DD-RSH-CAM gives oxygen-site chlorine in YAG (yttrium aluminum garnet) (remark: a lower state may be missing; the carriers may be the host's own; a charge may not be stable; a further charge may be stable; this method missed its lab check) a lowest stable defect charge state of -1 e.
DD-RSH-CAM gives nitrogen-site hydrogen in α-trisilicon tetranitride (on the 2a site with 3 Si neighbours at a mean 1.73 Å) (remark: a further charge may be stable; the carriers may be the host's own; a charge may not be stable) a lowest stable defect charge state of -4 e.
r2SCAN with HSE06 band edges gives vanadium in an interstitial position in diamond cubic elemental silicon (space group Fd-3m, #227) (remark: a lower state may be missing; a charge may not be stable) a lowest stable defect charge state of -1 e.
HSE06 predicts that tantalum-site lanthanum in B-tantalum(V) oxide (space group C2/c, #15) (remark: a further charge may be stable) has a lowest stable defect charge state of -2 e.
DD-RSH-CAM gives oxygen-site sulfur in quartz (silicon dioxide) (space group P3221, #154) (remark: the carriers may be the host's own) a lowest stable defect charge state of -2 e.
HSE06 gives interstitial Co in 2H-MoS2 (space group P63/mmc) (remark: a lower state may be missing; a charge may not be stable; this method missed its lab check) a lowest stable defect charge state of -1 e.
DD-RSH-CAM gives sulfur-site carbon in hexagonal cadmium(II) sulfide (remark: a charge may not be stable; a further charge may be stable) a lowest stable defect charge state of -2 e.
r2SCAN+rVV10 with HSE06 band edges predicts that arsenic-site tin in zinc blende indium(III) arsenide (remark: a charge may not be stable; this method missed its lab check) has a lowest stable defect charge state of -1 e.